DFT-r2SCAN run on H at the Σ5 (001) twist grain boundary in fcc Cu, 1.56 solute atoms per nm² (remark: this method missed its lab check) finished: segregation energy from its most stable site in bulk Cu (negative if bound) (most stable site) = -0.13 eV